Simulation summary

Ag2PbSnTe3 (Pnma) by derived from perturbation theory for the dielectric response (r2SCAN) -> ⟨Z*⟩(Pb) 5.22 e, refractive index for light polarised along the slowest principal axis 5.05